Simulation summary

| Crystal | Symmetry | System | Functional | Remark | Surface energy [J/m2] | experiment |
|---|---|---|---|---|---|---|
| Bi-I (10-11) surface | - | 18.9 Å film | SevenNet-0 (machine-learned potential) | - | 0.19 | Bi (phase not stated): mean surface energy 0.55 J/m² (523 K, approximate value) |
| TiO2-II (100) surface | Pbcn | 4.5 Å film | r2SCAN | - | 1.36 | TiO2 (rutile, P42/mnm): mean surface energy 2.2 J/m² (surface enthalpy) |
| Ni2AlAs (010) surface | Pmc21 | 5.6 Å film | PBE | doubtful: it includes the strain energy of another functional's geometry | 0.84 | - |
| TiV4Si3 (101) surface | I4/mcm | 10.6 Å film | PET-OMAD-S (machine-learned potential) | - | 2.32 | - |
| γ-CuTi-type TiAg (110) surface | - | 4.1 Å film | EAM (force field) | - | 1.22 | - |
| TaNbO5 | P21/m | (010) surface, 7.7 Å film | PBE | doubtful: it includes the strain energy of another functional's geometry | 0.57 | - |
| rocksalt AgI (110) surface | - | 6.3 Å film | LDA | doubtful: it includes the strain energy of another functional's geometry | 0.53 | - |
| LaMgSi (110) surface | I41md | 7.7 Å film | PET-OMat-S (machine-learned potential) | - | 0.87 | - |